Formula, Space group, Case, Method, Result
indium gallium antimonide InGa6Sb7, No. 1, "neutral antisite In on the Ga sublattice (site 1 of 6), 28-atom cell, from the pure elements", r²SCAN, defect formation energy 0.1 eV
VPt2S4Te2, No. 12, "two-dimensional (2D) nanosheet, 2 layers", r2SCAN+D3(BJ), density of states within about 0.2 eV of the Fermi level 0.130 states/eV per atom; largest spin moment on one atom 1.411 μB